Computed values

Task: estimate the LDA result for Ir2Pt [Immm, No. 71].
Answer: density of states within about 0.2 eV of the Fermi level 1.178 states/eV per atom and mean Fermi velocity 4.716 10⁵ m/s